## GeTiO3 in R-3, free-standing 2D crystal, 2-layer
DFT (LDA) results
ionization potential: 5.57 eV